With DFT (PBEsol), we obtain for Ni substituting for Au in hcp Au (space group P63/mmc) (1 in 36) a lattice constant a of 2.851 Å, a lattice constant c of 4.871 Å, a mean distance from the doped site to its 12 nearest neighbours of 2.844 Å and a change in volume per atom of -0.992 %.
With DFT-LDA, we obtain for a freestanding sheet of α-MoCl3 (space group C2/m, no. 12) (2 layers thick) a net moment of 0.0 μB per atom.
Calculations on NbSSe (space group P63mc) with DFT (PBE) (remark: doubtful: it includes the strain energy of another functional's geometry) yield an energy of formation of -1.0 eV per atom.
Calculations on the (10-10) face of RuCu2Al6 (space group P-3m1, no. 164) (film thickness 10.6 Å) with r2SCAN meta-GGA yield a density of states within about 0.2 eV of the Fermi level of 0.450 states/eV per atom.
Calculations on neutral Ni_Si in Ni2Si (space group Pnma, no. 62) (Si-rich case, periodic cell with 24 atoms) with DFT (PBEsol) yield a defect formation energy of 2.8 eV.
Calculations on MgZn7O8 (space group Fm-3m, no. 225) with PET-MAD-S 1.6 (machine-learned potential) yield an energy of mixing from ZnO and MgO in the Fm-3m structure of -2.809 meV/atom.
Calculations on Mg_Ag in fcc Ag (1 out of 27) with DFT (PBE) (remark: doubtful: it includes the strain energy of another functional's geometry) yield a substitution energy of -0.6 eV.
Calculations on the (11-20) surface of GaAl3PAs3 (space group R3m) (10.0 Å film) with DFT (PBE) yield an ionization potential of 5.3 eV.
Calculations on WC-type NbN with DFT (PBE) yield an energy of formation of -1.2 eV per atom. As measured, NbN (phase not stated) has a formation enthalpy of -56.2 kcal/mol, or -1.22 eV/atom (298 K).
Calculations on neutral B_i in w-BN (N-rich case, periodic cell with 36 atoms) with BLYP (remark: doubtful: it includes the strain energy of another functional's geometry) yield a defect formation energy of 15.1 eV.
With DFT-LDA, we obtain for the (110) face of tetragonal WSi2 (space group I4/mmm, no. 139) (film thickness 9.0 Å) a surface energy of 2.6 J/m².
Calculations on Pb3SnS4 (space group Cmmm) with DFT (PBEsol) yield an energy of formation of -0.5 eV per atom.
Calculations on Zn2Ge2AsP3 (space group C2, no. 5) with r2SCAN+D3(BJ) (remark: doubtful) yield a mean electron mass of 0.37 electron masses.
Calculations on CdO (space group P4_2/mnm, no. 136) with r2SCAN+SOC yield a calculated gap between filled and empty levels of 0.161 eV.
With PBEsol0, we obtain for Y2GeI2 (space group C2/m, no. 12) a calculated band gap of 1.2 eV.
With r2SCAN meta-GGA, we obtain for a (010) film of PdIn2 (about 7 Å thick ({100} on the underlying tetragonal axes), with Sn for the outermost In) (remark: doubtful) a density of states within about 0.2 eV of the Fermi level of 0.422 states/eV per atom.
Calculations on the (111) face of L12 MgAg3 (space group Pm-3m, no. 221) (film thickness 7.1 Å) with revPBE (remark: doubtful) yield a density of states within about 0.2 eV of the Fermi level of 0.398 states/eV per atom.
With r2SCAN meta-GGA, we obtain for neutral V_K in KTaO3 (space group Pm-3m, no. 221) (35-site supercell, all Δμ = 0 relative to the elemental phases) a defect formation energy of 4.9 eV.
With DFT (PBE), we obtain for a (10-10) film of CdSe (about 15 Å thick) a calculated smallest direct gap of 1.067 eV.
With DFT (PBEsol), we obtain for Sb_Si in GeSiO4 (space group P-42_1m, no. 113) (1 out of 4) a calculated widest gap near the Fermi level of 1.260 eV and a calculated gap between filled and empty levels of 0.000 eV.
With rev-vdW-DF2, we obtain for a freestanding sheet of orthorhombic GeS (1-layer slab) a cleavage energy of 0.5 J/m².
Calculations on a freestanding sheet of WMoTe4 (space group Cm, no. 8) (3 layers thick) with PBE0@PBE yield a calculated smallest direct gap of 2.092 eV.
Calculations on rocksalt NbC with DFT (PBE) (remark: doubtful) yield a density of states within about 0.4 eV of the Fermi level of 0.387 states/eV per atom.
With PW91, we obtain for the (11-20) surface of NiFe (space group R-3m) (8.8 Å film) (remark: doubtful: it includes the strain energy of another functional's geometry) a surface energy of 2.2 J/m².
Calculations on the (11-20) surface of VWN2 (space group P-6m2) (4.2 Å film) with DFT (PBE) yield a density of states within about 0.2 eV of the Fermi level of 0.987 states/eV per atom.
With PW91, we obtain for the (111) face of CaSr3 (space group Pm-3m, no. 221) (film thickness 10.2 Å) (remark: doubtful) a density of states within about 0.2 eV of the Fermi level of 0.951 states/eV per atom.
With PET-OMAD-S (machine-learned potential), we obtain for a neutral B interstitial in WMoN2 (space group P3m1) (36-atom cell, from the pure elements) a defect formation energy of -0.1 eV.
Calculations on the (100) surface of Cu2Sb-type MnAlGe (space group P4/nmm) (9.6 Å film) with DFT (PBEsol) yield a work function of 4.6 eV.
Calculations on the (100) surface of In2GaP3 (space group I-4m2) (10.1 Å film) with HSE06@PBE yield a calculated smallest direct gap of 1.896 eV.
With HSE06 hybrid DFT, we obtain for the (110) surface of YbH2 (space group Pnma) (5.9 Å film) (remark: 4f levels left out) a calculated band gap of 3.7 eV.
Calculations on neutral V_Ge (site 1 of 3) in SiGe3 (space group P-6m2, no. 187) (Si-rich case, periodic cell with 32 atoms) with DFT (PBEsol) (remark: doubtful) yield a defect formation energy of 2.2 eV.
With DFT (PBE), we obtain for the (010) face of Ca2PdCd (space group Amm2, no. 38) (film thickness 6.2 Å) a mean distance to the nearest neighbour of 2.889 Å, a distance between the film's outermost nuclei of 4.970 Å and a shortest distance between two atoms of 2.786 Å.